DFT results

| Formula | Space group | Method | Calculated band-gap energy [eV] |
|---|---|---|---|
| CaAl2C2 | P-3m1 | HSEsol | 1.55 |